single Al adatom on the Al_0.75Mg_0.25 surface alloy on Al(111) (alloyed in the top layer only) | r2SCAN+rVV10 (remark: not checked against measurements; the added element's arrangement is assumed) | surface migration energy by the hopping mechanism, easiest direction: 0.736 eV | exchange diffusion barrier with a surface atom: 0.761 eV
single Cu adatom on 2 ML pseudomorphic Zn/Cu(100) | PBEsol (remark: not checked against measurements; the adatom is metastable, as it's lower once it enters or rearranges the surface; it may sink or react before it hops; the adatom is partly embedded, or the surface buckles under it; probably depends on the cell's size; the added element's arrangement is assumed) | surface migration energy by the hopping mechanism, easiest direction: 0.207 eV